Calculated properties

Within DFT (PBEsol), V9Ir in C2/m is found to have a lattice constant a of 12.51 Å, a lattice constant b of 4.208 Å, a lattice constant c of 5.124 Å, a density of 8.340 g/cm³, a mean distance to the nearest neighbour of 2.519 Å and a β of the conventional cell of 106.2 °.
Co4CO in Fdd2 was studied in DFT (PBEsol), where its density of states within about 0.4 eV of the Fermi level equals 1.219 states/eV per atom, its spin polarisation near the Fermi level equals -38.99 % and its largest spin moment on one atom equals 1.166 μB.
tetragonal Mn2FeRh2CoAl2 in P-4m2 was studied in DFT (PBEsol), where its bulk modulus equals 206 GPa.
Within rMS-RPBEl, cubic CrAl in Fd-3m (+3% biaxial strain in the (110) plane) is found to have a net magnetic moment of 0.00 μB/atom.
Within MACE-MPA-0 (machine-learned potential), KMg4PAs2 in P4/mmm is found to have a volume of 24.6 Å³/atom.
Within DFT (r2SCAN), orthorhombic Ti7W5 in Cmmm (-3% biaxial strain in the (001) plane) is found to have a volume of 15.9 Å³/atom.
triclinic C10H8Br2F2N2Pd in P-1 (at 0.5 GPa) was studied in HSEsol, where its calculated smallest direct gap equals 3.472 eV.
trigonal W3Cr3C2N4 in P3m1 was studied in MS-B86bl, where its volume equals 9.7 Å³/atom.
orthorhombic Sc2O2Se in Immm was studied in DFT (PBEsol), where its formation energy equals -3.02 eV/atom.
Within OFR2, tetragonal MnAu9Pt2 in P4/mmm is found to have a density of states within about 0.4 eV of the Fermi level of 0.392 states/eV per atom, a spin polarisation near the Fermi level of -12.38 % and a largest spin moment on one atom of 4.133 μB.
Within HSE06+BSE, A-La2O3 (+1.5% shear strain between [1-100] and [0001]) (remark: doubtful) is found to have a binding energy of the lowest direct exciton of 0.479 eV and a refractive index at 589 nm with excitons of 2.204. In the lab, unstrained La2O3 (P-3m1) shows a refractive index of 2.03 (at 589 nm, only one index listed).
rhombohedral Bi2RuAlO6 in R-3 (+1.5% biaxial strain in the (0001) plane) was studied in DFT (r2SCAN), where its net magnetic moment equals 0.10 μB/atom.
Within rev-vdW-DF2, LiPS in P21/m is found to have a shear modulus (Hill average) of 20.12 GPa, a Young's modulus (Hill average) of 50.77 GPa and a Poisson's ratio (Hill average) of 0.262.
orthorhombic ZnGaF5 in Immm (+3% uniaxial strain along [100]) was studied in hybrid DFT (HSE06) (remark: doubtful: two programs disagree under PBEsol), where its energy relative to the unstrained cell equals 6.051 meV/atom.
Within PET-OMat-S (machine-learned potential), tetragonal Mn3FeAl4 in P4/mmm (remark: doubtful: it relaxed to a cell whose proportions differ from the given one's by over 8%) is found to have a lowest optical phonon at the zone centre (negative if imaginary) of 110.6 cm⁻¹.
tetragonal HgHF in P4/nmm was studied in SevenNet-l3i5 (machine-learned potential), where its lowest optical phonon at the zone centre (negative if imaginary) equals -895.1 cm⁻¹.